DFT results

compound  symmetry  theory  remark  mixing enthalpy with respect to P3m1 MgZnO2 and P3m1 CdZnO2 [meV atom⁻¹]
Mg2CdZn3O6  R3  DFT (PBEsol)  -  -5.098
MgCd2Zn3O6  R3  PW91  doubtful: it includes the strain energy of another functional's geometry  -3.315